First-principles data

1. LiTe in P-1, No. 2: r²SCAN length of lattice vector a 4.782 Å, b lattice parameter 4.941 Å, c-axis lattice parameter 5.926 Å, crystal density 4.014 g cm⁻³, average nearest-neighbor distance ⟨d_NN⟩ 2.808 Å, average distance between each Te atom and its closest neighbour 2.808 Å